Calculated properties

RPBE//rev-vdW-DF2 gives the reaction SiH3Cl* → SiH2Cl* + H* on Si-terminated PtSi(011) (axes b < a < c) precovered with 6.3 Cl per nm² (1.58 nm² cell) (remark: the reactant is unbound in this method, so this means little) an activation energy (Ea) relative to the adsorbed reactant state of 1.33 eV. optB88-vdW//rev-vdW-DF2 predicts that the reaction Co(iPr-dad)2* → Co(CH3CH(CH3)NCHCNCH(CH3)CH3)(iPr-dad)* + H* on Si-terminated CoSi2(111) precovered with 6.1 H per nm² (1.49 nm² cell, iPr-dad: 1,4-diisopropyl-1,4-diazabutadiene) (remark: the same calculation in rev-vdW-DF2 missed its lab check on clean surfaces' barriers) has an activation energy (Ea) relative to the adsorbed reactant state of 1.28 eV and a transition-state destabilisation relative to the clean surface, both energies referenced to the gas (positive = less stable) of 0.46 eV. optB88-vdW//rev-vdW-DF2 predicts that Al–H bond scission in AlH* to give Al* and H* on Al-terminated NiAl(100) (remark: the same calculation in rev-vdW-DF2 missed its lab check) has an activation energy (Ea) relative to the adsorbed reactant state of 0.46 eV. r2SCAN+rVV10//rev-vdW-DF2 gives the loss of one H atom from adsorbed CH3 to the Rh(100) surface, leaving CH2* and H* (remark: the same calculation in rev-vdW-DF2 missed its lab check) an activation energy (Ea) relative to the adsorbed reactant state of 0.34 eV.